1. CH3CH2OH adsorbed on the Ru(0001) surface precovered with 9.8 × 10^14 O atoms/cm², 1.02 nm² cell: rev-vdW-DF2 net Bader charge on the adsorbate 0.13 e, work function change on adsorption -1.07 eV, highest harmonic wavenumber of the adsorbate 3499 cm-1